First-principles data

Y2CoRu3 (R-3m), (10-11) surface, ending in half a plane of Ru over Y; r2SCAN meta-GGA; work function: 2.86 eV
GdAl3 (R-3m), (01-12) surface, ending in Al over Gd; r2SCAN meta-GGA; work function: 3.78 eV
MgIn₃ intermetallic (Pm3̄m), (110) surface, terminated by MgIn over 2 In; r2SCAN meta-GGA; work function: 3.78 eV
Mg₈Pd intermetallic (I4/mmm), (101) surface, terminated by 3 Mg over Mg₂Pd; r2SCAN meta-GGA; work function: 3.52 eV